DFT results

With DFT (r2SCAN), we obtain for Al on Ga's site at the Ga core of the 30° Shockley partial in GaAs [F-43m] (Burgers vector 1/6⟨112⟩, line along ⟨110⟩, glide plane (111), core structure: glide set, with its core atoms paired along the line, one defect per 16.0 Å of line) (remark: this method missed its lab check in Si) a binding energy to the dislocation (positive if they attract, charge 0) of 0.04 eV.

With DFT (r2SCAN), we obtain for Mn on In's site at the P core of the 90° Shockley partial in InP [F-43m] (Burgers vector 1/6⟨112⟩, line along ⟨110⟩, glide plane (111), core structure: glide set, with the double-period reconstruction, one defect per 16.7 Å of line) (remark: this method missed its lab check in Si; includes the potential of a charged line, which depends on the cell) a binding energy to the dislocation (positive if they attract, Fermi level 0.49 eV above the valence band) of 0.52 eV and a binding energy to the dislocation (positive if they attract, Fermi level 1.03 eV above the valence band) of 0.52 eV.